DFT results

## Ti2MoVSi4 in Pmm2, #25
PET-OMat-S (machine-learned potential) results
bulk modulus: 155 GPa

## ordered Sc0.25Ga0.5Al0.25N in P-42m, #111, (001) biaxial strain, ε = +1%
GGA-PBEsol results
V/N: 11.9 Å3/atom